DFT results

formula  case  functional  remark  distance from the As atom to its nearest neighbour, C (charge +5) [Å]  distance from the As atom to its nearest neighbour, Si (charge +2) [Å]  distance from the As atom to its nearest neighbour, Si (charge +1) [Å]  distance from the As atom to its nearest neighbour, Si (charge 0) [Å]  distance from the As atom to its nearest neighbour, Si (charge -1) [Å]
4H-carborundum  As interstitial (As$_{i}$)  DD-RSH-CAM  the guest may have taken a host atom's site; this charge state isn't settled  1.90  2.20  2.21  2.20  2.19